Q: What does DFT-r2SCAN give for a Ga atom (bonded to 4 O; 3.25 Å from the defect) at an O vacancy holding one H (charge +1; as H on metal; the missing O was bonded to 3 In; nearest metals In at 2.0 Å, In at 2.2 Å, In at 2.3 Å, Ga at 3.2 Å and Zn at 3.6 Å) in amorphous InGaZnO4 of low density (4.75 g/cm³) (remark: not checked against measurements; a learned potential made the glass; without the cell's charged background, about 0.2 eV higher per unit of positive charge; with the core hole its sign may differ)?
A: The initial-state Ga 1s binding energy relative to the average for gallium in the defect-free film is -0.08 eV and the initial-state contribution to the Ga 1s binding energy shift, referenced to the same atom with no defect present is 0.05 eV.